InGaSb2 [P3m1] / B3PW91 (remark: doubtful: the run may have ended in a false, metastable or unconverged electronic or spin state) / calculated lowest direct band-gap energy E_dir: 0.511 eV; vs experiment: Ga0.5In0.5Sb (alloy, F-43m): band gap 0.34 eV